Computed values

TASK predicts that Ca1 O4 Ru1 (I4_1) has a largest spin moment on one atom of 1.134 μB.
HSE06 predicts that CrAlSe3 (Cmc21) has a largest spin moment on one atom of 3.177 μB.
HSE06 predicts that Nb1 O4 V1 (I4_1/a) has a largest spin moment on one atom of 1.630 μB.
DD-RSH-CAM predicts that Ca1 F12 Ni4 Sr1 (C2/m) has a largest spin moment on one atom of 1.865 μB and a median energy of the optical transitions of 24.43 eV.
HSE03 gives the (110) facet of Fe1 Ga1 Hf1 Ir1 (F-43m) (8.7 Å film) a largest spin moment on one atom of 3.217 μB.
As measured, Mn4N (Pm-3m) has an ordered moment of 0.9 μB (for Mn, face-centre site). HSE06 predicts that Mn4N (tetramanganese nitride) (Pm-3m) (remark: doubtful) has a largest spin moment on one atom of 4.218 μB.
r2SCAN gives a sheet of Fe2Ga2S5 (P-3m1) (2 layers) (remark: not the ground state) a largest spin moment on one atom of 3.565 μB.
PBEsol gives the (11-20) facet of Ni1 O3 Pt1 (R-3) (10.3 Å film) (remark: not the ground state) a largest spin moment on one atom of 1.221 μB.